| Formula | Symmetry | System | Theory | Remark | Result |
|---|---|---|---|---|---|
| HfZrO4 | Pc | Rh on Hf's site, net spin 0 μB at charge -1 and 1 μB at charge -2 | r²SCAN | this method missed its lab check | transition level above valence band (-1/-2) 2.88 eV; transition level below conduction band (-1/-2) 1.58 eV |
| CH_S substitutional complex in monolayer 1T-PtS$_{2}$ without substrate | - | - | HSE | such values missed their lab check | transition level above valence band (+1/0) 0.17 eV; transition level below conduction band (+1/0) 2.52 eV; transition level relative to the vacuum level (+1/0) -6.85 eV; transition level above valence band (0/-1) 1.07 eV; transition level below conduction band (0/-1) 1.62 eV; transition level relative to the vacuum level (0/-1) -5.95 eV |
| cubic Sc$_{2}$O$_{3}$ | Ia$\bar{3}$ | carbon interstitial defect | G0W0@r2SCAN + r2SCAN relaxation energies | a lower state may be missing; the host's gap may be too narrow; not converged with the cell's size; not checked against measurements | transition level above valence band (-1/-2) 4.68 eV |
| diamond cubic Si | Fd-3m | As on Si's site next to interstitial Cl, net spin 0 μB at charge +2 and 1 μB at charge +1 | r²SCAN | one charge is never the lowest (negative U); the pair isn't bound at some charges; this method missed its lab check | transition level above valence band (+2/+1) 0.32 eV; transition level below conduction band (+2/+1) 0.46 eV |
| α-Al2O3 | R-3c | interstitial N, net spin 1 μB at charge 0 and 0 μB at charge -1, in a metastable form at charge -1 | DD-r2SCAN | - | transition level above valence band (0/-1) 5.02 eV; transition level below conduction band (0/-1) 5.13 eV |
| alpha-quartz SiO2 | P3221 | S on O's site next to interstitial H, net spin 0 μB at charge +1 and 1 μB at charge 0, in a metastable form at charge 0 | HSE | one charge is never the lowest (negative U) | transition level above valence band (+1/0) 5.89 eV; transition level below conduction band (+1/0) 1.93 eV |
| monoclinic ordered In$_{0.125}$Al$_{0.875}$N | Cm | palladium dopant on an aluminum site, alloy with ordered site occupancy, 2a crystallographic site with 4 adjacent nitrogen atoms, 1.91 Å away on average | DD-RSH-CAM | less sure for a partly filled d or f shell | transition level above valence band (+1/0) 1.16 eV; transition level below conduction band (+1/0) 4.05 eV; transition level above valence band (0/-1) 2.55 eV; transition level below conduction band (0/-1) 2.66 eV; transition level above valence band (-1/-2) 3.64 eV; transition level below conduction band (-1/-2) 1.58 eV |
| Si2N2O | Cmc21 | B on Si's site next to a vacancy of O, in its lowest form at each charge | r²SCAN | not checked against measurements | transition level above valence band (0/-1) 3.28 eV; pressure coefficient of the transition level's height above the valence band (0/-1) 9 meV/GPa; pressure coefficient of the transition level's depth below the conduction band (0/-1) 58 meV/GPa |